Simulation summary

At the a dielectric-dependent hybrid + SOC level, the junction between SrZrO3 and SrHfO3 on SrHfO3(001) (remark: this method failed a lab check: barrier for electrons) shows a conduction band step from SrZrO3 to SrHfO3 of 0.536 eV. According to r²SCAN with HSE06 band edges, MoIr3 on Cd2SeTe(001) (remark: this method failed its lab check) has a φ_Bn of 0.38 eV and a φ_Bp of 0.71 eV.